First-principles data

According to PBEsol, N2 Ta1 W1 (Pmm2, #25) (under biaxial strain of -0.5% in the (010) plane) (remark: without LO-TO splitting) has a top optical phonon of 610 cm-1.

According to rSCAN, Au1 Ga1 S1 Se1 (Cm, #8) (under biaxial strain of +1% in the (001) plane) (remark: doubtful) has a density of states within about 0.2 eV of the Fermi level of 0.095 states/eV per atom.